[PBE] Ca2CdGe [Fmmm] (remark: doubtful): distance from germanium to the closest atom in its first coordination shell = 3.175 Å
[r²SCAN] ordered Zr0.25Ti0.75Si0.5Ge0.5 [No. 6]: distance from germanium to the closest atom in its first coordination shell = 2.465 Å, maximum distance from Ge to its first-shell neighbors = 2.875 Å
[PBEsol] Ge2Bi2SeSTe3 [No. 8]: distance from germanium to the closest atom in its first coordination shell = 2.373 Å, maximum distance from Ge to its first-shell neighbors = 3.156 Å
[PBE] ordered GeS0.75Se1.25 [No. 5]: distance from germanium to the closest atom in its first coordination shell = 2.262 Å, maximum distance from Ge to its first-shell neighbors = 2.397 Å
[PBEsol] Ni3Pt3Ge2Si [No. 6]: distance from germanium to the closest atom in its first coordination shell = 2.296 Å, maximum distance from Ge to its first-shell neighbors = 2.789 Å
[PBEsol] ordered Si0.5Ge0.5 [No. 9]: distance from germanium to the closest atom in its first coordination shell = 2.398 Å, maximum distance from Ge to its first-shell neighbors = 2.457 Å
[PBE] Ge5Si9 [No. 8]: distance from germanium to the closest atom in its first coordination shell = 2.421 Å, maximum distance from Ge to its first-shell neighbors = 2.490 Å
[PBEsol] Ge5Sn [No. 10]: distance from germanium to the closest atom in its first coordination shell = 2.457 Å, maximum distance from Ge to its first-shell neighbors = 2.614 Å
[PBEsol] ordered GeS0.5Te0.5 [No. 8]: distance from germanium to the closest atom in its first coordination shell = 2.498 Å, maximum distance from Ge to its first-shell neighbors = 3.116 Å
[PBE] Ge3Si3N8 [Pm]: distance from germanium to the closest atom in its first coordination shell = 1.823 Å, maximum distance from Ge to its first-shell neighbors = 1.870 Å
[PBE] Co3PtGeSi3 [No. 6]: distance from germanium to the closest atom in its first coordination shell = 2.357 Å, maximum distance from Ge to its first-shell neighbors = 2.791 Å
[r²SCAN] Pt3PdSiGe3 [No. 6]: distance from germanium to the closest atom in its first coordination shell = 2.474 Å, maximum distance from Ge to its first-shell neighbors = 3.017 Å